H at an interstitial site in amorphous In-Ga-Zn oxide (In:Ga:Zn = 3:2:1 at. ratio)
functional: HISS
remark: a learned potential made the glass; not checked against measurements; only 14 of 32 sites gave a value; in r2SCAN it would probably ionise first at some sites; a larger cell would probably lower r2SCAN's barrier at some sites
std. dev. over sites of the lowest single-hop barrier, H from metal to hydroxyl, charge -1: 0.37 eV

reaction Rh(C2H4)(Cp)* → Rh(C2H4)* + (Cp)* on Rh(211)
functional: RPBE//rev-vdW-DF2
remark: this method puts whole depositions too far uphill
reaction energy relative to isolated adsorbed species, without coadsorbate interactions: -0.88 eV

rock-salt MgO with 1 Be for Mg in 16 formula units, (001) film at +2% biaxial strain, space group Cm, pseudocubic axes a ≤ b, single domain at 0 K and fixed strain
functional: r2SCAN+rVV10 with PBEsol's Born charges and ε∞
remark: this method missed its lab check; r2SCAN+rVV10 misses the rise in permittivity seen in real (Be,Mg)O films
orientationally averaged static dielectric constant: 10.7
out-of-plane static dielectric constant: 8.55
static dielectric tensor component ε$_{aa}$: 11.8
b-axis static k value: 11.8
c-axis static dielectric constant: 8.55

rock-salt MgO, Pd dopant on a Mg site
functional: hybrid DFT (HSE06)
remark: less sure for a partly filled d or f shell; the host's gap may be too narrow
trap level E$_{t}$ − E$_{v}$ (2+/+): 1.70 eV
trap depth E$_{c}$ − E$_{t}$ (2+/+): 4.84 eV
trap level E$_{t}$ − E$_{v}$ (+/0): 2.22 eV
trap depth E$_{c}$ − E$_{t}$ (+/0): 4.32 eV
trap level E$_{t}$ − E$_{v}$ (0/−): 4.26 eV
trap depth E$_{c}$ − E$_{t}$ (0/−): 2.28 eV

RuSi (No. 221), antiphase boundary on (112), with a shift of 1/2[11-1], after sliding sideways from the ideal structure
functional: RPBE on r2SCAN geometries
remark: the same calculation in r2SCAN missed its lab check
planar fault energy: 856 mJ/m²

surface step TiF* + H* → Ti* + HF* on TiN(100) terminated by both N and Ti
functional: optB88-vdW//rev-vdW-DF2
remark: the same calculation in rev-vdW-DF2 missed its lab check; a structure isn't fully relaxed; freeing the products takes more than this barrier; a reactant or product has no intact minimum
activation energy relative to the separately adsorbed reactants: 2.14 eV

clean Cu(111) surface, reaction Ru(EtCp)2 → Ru(EtCp)* + EtCp* (Ru(EtCp)2 = bis(ethylcyclopentadienyl)ruthenium) at a full inhibitor layer of acetic acid (bound by AcOH → C2H3O2* + ½ H2; 6.7 per nm²), less one molecule per cell,, 1.48 nm² cell, gas at 10 Pa
functional: transition-state theory on rev-vdW-DF2//r2SCAN+rVV10
remark: not checked against measurements; an unconfirmed saddle; the inhibitors move aside, over an unknown barrier; with estimated vibrations
base-10 logarithm of the unimolecular rate constant from the adsorbed state in s⁻¹ at 250 °C: -20.7

pseudomorphic Mo on TiN(111), with a full layer of O in the places of the next N
functional: r2SCAN+rVV10
remark: this method missed its lab check on wetting; an idealized termination
energy per atom to add ML 1, referenced to strain-free bulk metal (negative if wetting): 2.35 eV
per-atom energy of added monolayer 2 with the unstrained bulk metal as zero: -0.24 eV
per-atom energy of added monolayer 3 with the unstrained bulk metal as zero: 0.75 eV
formation energy of the first monolayer per unit area, from the bulk metal and the bare substrate: 4.87 J m-2
E$_{b}$(1 ML) = (E$_{slab}$ + N E$_{atom}$ − E$_{ML}$/slab)/N: 3.64 eV